Computed values

Within scalar-relativistic LDA, an isolated pair of neutral Ti and W atoms (lowest electronic state found, relative to the separate atoms) (remark: not checked against measurements) is found to have a V(r = 0.7 Å) of 632.8 eV, a V(r = 0.8 Å) of 359.5 eV and a V(r = 0.9 Å) of 206.9 eV.
Within scalar-relativistic Hartree-Fock, an isolated neutral I–Ta atom pair (lowest-energy electronic solution found, vs. two non-interacting atoms) (remark: not checked against measurements; lacks spin-orbit coupling, which matters here) is found to have a V(r = 1.1 Å) of 206.2 eV, a V(r = 1.2 Å) of 139.0 eV, a V(r = 1.3 Å) of 95.15 eV, a V(r = 1.4 Å) of 64.93 eV, a V(r = 1.5 Å) of 44.19 eV and a V(r = 1.6 Å) of 29.80 eV.
Within scalar-relativistic ωB97M-V, an isolated neutral Y–Bi atom pair (lowest-energy electronic solution found, vs. two non-interacting atoms) (remark: not checked against measurements) is found to have a V(r = 0.8 Å) of 749.0 eV, a V(r = 0.9 Å) of 465.2 eV and a V(r = 1 Å) of 298.8 eV.
Within scalar-relativistic LDA, an isolated neutral P–Nb atom pair (lowest-energy electronic solution found, vs. two non-interacting atoms) (remark: not checked against measurements) is found to have a V(r = 1.1 Å) of 66.95 eV, a V(r = 1.2 Å) of 41.28 eV, a V(r = 1.3 Å) of 25.15 eV, a V(r = 1.4 Å) of 14.70 eV, a V(r = 1.5 Å) of 7.255 eV and a V(r = 1.6 Å) of 2.200 eV.
Within scalar-relativistic LDA, an isolated neutral V–Pd atom pair (lowest-energy electronic solution found, vs. two non-interacting atoms) (remark: not checked against measurements) is found to have a V(r = 0.25 Å) of 10779.3 eV, a V(r = 0.3 Å) of 7030.9 eV, a V(r = 0.35 Å) of 4712.0 eV, a V(r = 0.4 Å) of 3289.1 eV, a V(r = 0.45 Å) of 2361.7 eV and a V(r = 0.5 Å) of 1739.5 eV.
Within scalar-relativistic MP2, an isolated neutral Mn–Rh atom pair (lowest-energy electronic solution found, vs. two non-interacting atoms) (remark: not checked against measurements) is found to have a V(r = 0.3 Å) of 7364.9 eV, a V(r = 0.35 Å) of 4939.1 eV, a V(r = 0.4 Å) of 3441.6 eV, a V(r = 0.45 Å) of 2461.9 eV, a V(r = 0.5 Å) of 1808.2 eV and a V(r = 0.6 Å) of 997.7 eV.
an isolated neutral He–Co atom pair (lowest-energy electronic solution found, vs. two non-interacting atoms) was studied in scalar-relativistic MP2 (remark: not checked against measurements), where its V(r = 0.05 Å) equals 10721.0 eV, its V(r = 0.07 Å) equals 6758.2 eV, its V(r = 0.1 Å) equals 3983.0 eV, its V(r = 0.125 Å) equals 2800.3 eV, its V(r = 0.15 Å) equals 2066.4 eV and its V(r = 0.2 Å) equals 1217.8 eV.
Within scalar-relativistic CCSD(T), an isolated pair of neutral Mg and Lu atoms (lowest electronic state found, relative to the separate atoms) (remark: not checked against measurements) is found to have a V(r = 2 Å) of 3.953 eV, a V(r = 2.2 Å) of 2.277 eV, a V(r = 2.4 Å) of 1.158 eV, a V(r = 2.6 Å) of 0.357 eV, a V(r = 2.8 Å) of -0.066 eV and a V(r = 3 Å) of -0.250 eV.
Within scalar-relativistic PBE0, an isolated neutral Na–Nb atom pair (lowest-energy electronic solution found, vs. two non-interacting atoms) (remark: not checked against measurements) is found to have a V(r = 0.5 Å) of 922.9 eV, a V(r = 0.6 Å) of 511.3 eV, a V(r = 0.7 Å) of 296.3 eV, a V(r = 0.8 Å) of 183.7 eV, a V(r = 0.9 Å) of 120.9 eV and a V(r = 1 Å) of 82.57 eV.
Within scalar-relativistic ωB97M-V, an isolated neutral H–Mn atom pair (lowest-energy electronic solution found, vs. two non-interacting atoms) (remark: not checked against measurements) is found to have a V(r = 1.2 Å) of -0.023 eV and a V(r = 1.3 Å) of -0.839 eV.
an isolated pair of neutral Ca and Se atoms (lowest electronic state found, relative to the separate atoms) was studied in scalar-relativistic CCSD(T) (remark: not checked against measurements), where its V(r = 0.9 Å) equals 183.2 eV, its V(r = 1 Å) equals 121.4 eV, its V(r = 1.1 Å) equals 80.20 eV, its V(r = 1.2 Å) equals 53.18 eV, its V(r = 1.4 Å) equals 24.79 eV and its V(r = 1.5 Å) equals 16.87 eV.
an isolated neutral He–Sr atom pair (lowest-energy electronic solution found, vs. two non-interacting atoms) was studied in scalar-relativistic r²SCAN (remark: not checked against measurements), where its V(r = 3.5 Å) equals 0.094 eV and its V(r = 3.75 Å) equals 0.063 eV.
an isolated neutral Tl–Tl atom pair (lowest-energy electronic solution found, vs. two non-interacting atoms) was studied in scalar-relativistic MP2 (remark: not checked against measurements; lacks spin-orbit coupling, which matters here), where its V(r = 2 Å) equals 4.579 eV, its V(r = 2.2 Å) equals 1.050 eV, its V(r = 2.4 Å) equals -0.420 eV and its V(r = 2.6 Å) equals -0.956 eV.
an isolated neutral K–Te atom pair (lowest-energy electronic solution found, vs. two non-interacting atoms) was studied in scalar-relativistic CCSD(T) (remark: not checked against measurements), where its V(r = 0.25 Å) equals 10210.5 eV, its V(r = 0.3 Å) equals 6723.5 eV, its V(r = 0.35 Å) equals 4537.3 eV, its V(r = 0.4 Å) equals 3191.8 eV, its V(r = 0.45 Å) equals 2325.6 eV and its V(r = 0.5 Å) equals 1747.5 eV.
an isolated neutral Ca–As atom pair (lowest-energy electronic solution found, vs. two non-interacting atoms) was studied in scalar-relativistic ωB97M-V (remark: not checked against measurements), where its V(r = 0.5 Å) equals 1211.9 eV, its V(r = 0.6 Å) equals 667.8 eV, its V(r = 0.7 Å) equals 404.4 eV, its V(r = 0.8 Å) equals 261.3 eV, its V(r = 0.9 Å) equals 172.7 eV and its V(r = 1 Å) equals 114.3 eV.
Within scalar-relativistic Hartree-Fock, an isolated neutral Si–Co atom pair (lowest-energy electronic solution found, vs. two non-interacting atoms) (remark: not checked against measurements) is found to have a V(r = 1.1 Å) of 38.25 eV, a V(r = 1.2 Å) of 25.46 eV, a V(r = 1.3 Å) of 17.32 eV, a V(r = 1.4 Å) of 11.97 eV, a V(r = 1.5 Å) of 8.416 eV and a V(r = 1.6 Å) of 5.585 eV.